| Formula | Space group | System | Theory | Remark | Result |
|---|---|---|---|---|---|
| tungsten disulfide | - | sheet, biaxial in-plane strain ε = +3% | GFN1-xTB (tight binding) | without LO-TO splitting | maximum zone-center phonon frequency (no LO-TO splitting) 429 cm-1 |
| Sc3P2 | No. 83 | under biaxial strain of -0.5% in the (001) plane | DFT-LDA | - | mean density of states in a window of roughly ±0.4 eV centred on E_F 0.855 states/eV per atom |